First-principles data

When substitutional P on a threefold-coordinated Ge site with three Ge neighbors near the GeO<sub>2</sub>/Ge(001) interface (1.4 Å into the Ge from interface 2) is calculated with HSE06 (remark: one site in one model; not checked against measurements), the passivation reaction energy (negative if exothermic) exchanging atoms with black P and Ge (Fermi level at mid-gap of Ge) is -0.35 eV.